DFT results

At the SevenNet-0 (machine-learned potential) level, the (11-20) surface of HfMoN2 in P-6m2 (7.2 Å film) shows a surface energy γ of 0.53 J/m^2. At the PET-OMat-S (machine-learned potential) level, Se_i^0 in SSeSn in I41md, tetragonal (pure-element reservoirs, 24-atom supercell) shows an energy of formation of 1.25 eV. According to PBE+D3(BJ), Bi2SSb2Se3Te2 in Pm, monoclinic has an enthalpy of formation of -0.25 eV/atom. At the MS2 level, Ti2Nb2C3N in I4/mmm (remark: doubtful: it includes the strain energy of another functional's geometry) shows an enthalpy of formation of -0.97 eV/atom. At the DFT (r2SCAN) level, LiMg2Pt in R-3m, rhombohedral (+2% biaxial strain in the (111) plane) shows a density of electronic states g(E) within roughly 0.4 eV on either side of the Fermi level of 0.337 states/eV per atom. According to DFT (PBEsol), Bi2SeTe in R-3m, rhombohedral (remark: doubtful) has an average v_F of 9.713 10⁵ m/s. At the DFT (r2SCAN) level, HfN3TiV in P-3m1, trigonal shows a unit-cell edge length a of 3.063 angstrom and a lattice constant c of 14.69 angstrom. According to DFT (LDA), As_Ge in GeLaRu3Si in P-6c2, hexagonal (As doping level: 25%) (remark: doubtful: the cell's symmetry or starting geometry may have kept it from a lower structure) has a density of electronic states g(E) within roughly 0.4 eV on either side of the Fermi level of 0.847 states/eV per atom. At the DFT (PBE) level, a neutral Si vacancy in diamond cubic Si in Fd-3m (54-atom cell) (remark: doubtful) shows a net spin magnetic moment per cell of 0.248 μ_B and a maximum spin magnetic moment on a single atom of 0.016 μ_B. At the DFT (PBE) level, Va_Ga^0 in α-Ga2O3 (40-atom simulation cell) shows a net spin magnetic moment per cell of 2.999 μ_B and a maximum spin magnetic moment on a single atom of 0.405 μ_B. According to DFT (PBEsol), the (110) surface of zinc-blende GaAs in F-43m (14.1 Å film) has an E_vac − E_CBM of 4.23 eV. When it is measured, the electron affinity is 4.07 eV (single crystal, (110) face, photoelectric threshold minus gap). At the DFT (PBE) level, Ag substituting for Mg (site 2 of 2) in Mg4GeSnO8 in P3m1 (1 in 8) shows a substitution energy E_sub of 5.98 eV. According to BLYP, a neutral H interstitial in Nb2Cr2CN in P21/m (24-atom cell) has a density of electronic states g(E) within roughly 0.4 eV on either side of the Fermi level of 0.444 states/eV per atom. At the optB86b-vdW level, an isolated sheet of HgPbTe2 in R3m, rhombohedral (1-layer-thick film) (remark: doubtful) shows an E_vac − E_CBM of 4.87 eV. At the DFT (PBE) level, Ga6NbV in C2/m, monoclinic shows a density of electronic states g(E) within roughly 0.4 eV on either side of the Fermi level of 0.273 states/eV per atom. According to PET-OMAD-S (machine-learned potential), Va_B^0 (site 1 of 3) in ω-B2W (in the boron-rich limit, using a cell of 48 atoms) has an energy of formation of 2.53 eV.